DFT results

HSE06 hybrid DFT predicts that MnGa$_2$O$_4$ in Imma, no. 74 has a HSE06 BTE mean free path Λ$_{50}$ at 50% thermal conductivity accumulation at 300 K of 121.9 nm and a fraction of the scattering of heat-carrying phonons arising from four-phonon (4ph) processes in an HSE06 Boltzmann transport calculation at 300 K of 5.5 %.
HSE06 hybrid DFT predicts that Ni3(AsO4)2 in Cmce has a HSE06 BTE mean free path Λ$_{50}$ at 50% thermal conductivity accumulation at 300 K of 68.5 nm and a fraction of the scattering of heat-carrying phonons arising from four-phonon (4ph) processes in an HSE06 Boltzmann transport calculation at 300 K of 2.8 %.
HSE06 hybrid DFT gives Ca$_2$Mn$_3$O$_8$ in C2/m, no. 12 a HSE06 BTE mean free path Λ$_{50}$ at 50% thermal conductivity accumulation at 300 K of 62.3 nm, a fraction of the scattering of heat-carrying phonons arising from four-phonon (4ph) processes in an HSE06 Boltzmann transport calculation at 300 K of 2.7 % and a fraction of bulk lattice thermal conductivity retained at a grain size of 50 nm at 300 K (HSE06) of 46.1 %.
HSE06 hybrid DFT predicts that Y$_3$InN$_2$ in P6$_3$/mmc, no. 194 has a HSE06 BTE mean free path Λ$_{50}$ at 50% thermal conductivity accumulation at 300 K of 17.0 nm and a fraction of the scattering of heat-carrying phonons arising from four-phonon (4ph) processes in an HSE06 Boltzmann transport calculation at 300 K of 6.6 %.
HSE06 hybrid DFT predicts that Mg$_2$VO$_3$ in P$\bar{3}$m1, no. 164 has a HSE06 BTE mean free path Λ$_{50}$ at 50% thermal conductivity accumulation at 300 K of 25.8 nm and a fraction of the scattering of heat-carrying phonons arising from four-phonon (4ph) processes in an HSE06 Boltzmann transport calculation at 300 K of 7.1 %.
HSE06 hybrid DFT gives PrAsTe in Pnma, no. 62 a HSE06 BTE mean free path Λ$_{50}$ at 50% thermal conductivity accumulation at 300 K of 29.7 nm and a fraction of the scattering of heat-carrying phonons arising from four-phonon (4ph) processes in an HSE06 Boltzmann transport calculation at 300 K of 5.2 %.
HSE06 hybrid DFT predicts that ordered Hg$_{0.75}$Zn$_{0.25}$Te in I$\bar{4}$2m, no. 121 has a HSE06 BTE mean free path Λ$_{50}$ at 50% thermal conductivity accumulation at 300 K of 63.1 nm, a fraction of the scattering of heat-carrying phonons arising from four-phonon (4ph) processes in an HSE06 Boltzmann transport calculation at 300 K of 29.0 % and an increase in lattice thermal conductivity on isotopic purification at 300 K (HSE06) of 0.2 %.
HSE06 hybrid DFT gives Ba$_2$Cu$_2$CoO$_2$S$_2$ in I4/mmm, no. 139 a HSE06 BTE mean free path Λ$_{50}$ at 50% thermal conductivity accumulation at 300 K of 7.9 nm and a fraction of the scattering of heat-carrying phonons arising from four-phonon (4ph) processes in an HSE06 Boltzmann transport calculation at 300 K of 15.2 %.
HSE06 hybrid DFT predicts that Gd$_2$MoO$_6$ in C2/c, no. 15 has a HSE06 BTE mean free path Λ$_{50}$ at 50% thermal conductivity accumulation at 300 K of 16.8 nm and a fraction of the scattering of heat-carrying phonons arising from four-phonon (4ph) processes in an HSE06 Boltzmann transport calculation at 300 K of 6.0 %.
HSE06 hybrid DFT predicts that Mg$_3$NiO$_4$ in Pm$\bar{3}$m, no. 221 has a HSE06 BTE mean free path Λ$_{50}$ at 50% thermal conductivity accumulation at 300 K of 198.7 nm, a fraction of the scattering of heat-carrying phonons arising from four-phonon (4ph) processes in an HSE06 Boltzmann transport calculation at 300 K of 5.8 % and an increase in lattice thermal conductivity on isotopic purification at 300 K (HSE06) of 5.1 %.
HSE06 hybrid DFT gives sarcopside-type Ni$_3$(PO$_4$)$_2$ in P2$_1$/c, no. 14 a HSE06 BTE mean free path Λ$_{50}$ at 50% thermal conductivity accumulation at 300 K of 37.3 nm and a fraction of the scattering of heat-carrying phonons arising from four-phonon (4ph) processes in an HSE06 Boltzmann transport calculation at 300 K of 4.2 %.
HSE06 hybrid DFT predicts that trigonal SrVTeO6 in P312, no. 149 has a HSE06 BTE mean free path Λ$_{50}$ at 50% thermal conductivity accumulation at 300 K of 20.2 nm and a fraction of the scattering of heat-carrying phonons arising from four-phonon (4ph) processes in an HSE06 Boltzmann transport calculation at 300 K of 4.3 %.